Simulation summary

Q: What does DD-RSH-CAM give for interstitial C in α-As2Te3 (C2/m) (remark: a lower state may be missing; spin-orbit coupling matters here, and is left out; a charge may not be stable; this method missed its lab check)?
A: The (+1/+2) thermodynamic transition level above the valence band edge is 0.25 eV and the (+1/+2) thermodynamic transition level below the conduction band edge is 0.36 eV.